Calculated properties

1. Ru diffusion along the coincidence interface of Cu(111) with bcc Ta(110), matched at 14:10 surface cells, rotated by 10.2°, Ta strained by 3.1% and -2.7%: DFT-r2SCAN (remark: this method missed its lab check; an idealized interface) relative energy of substitutional Ru, referenced to the most stable Ru state there 0.00 eV